Simulation summary

Q: What does LAK on r2SCAN geometries give for a Ga atom (bonded to 4 O; 2.98 Å from the defect) at interstitial H (charge +1; as a hydroxyl; nearest metals Zn at 2.4 Å, In at 2.7 Å, Zn at 2.9 Å, Ga at 3.0 Å and Zn at 3.0 Å) in a-InGaZnO4 cooled at a rate of 3 × 10¹² K/s (remark: such values missed their lab check; a learned potential made the glass; includes a lasting rearrangement of the glass)?
A: The quadrupole coupling C_Q of ⁷¹Ga is -23.3 MHz.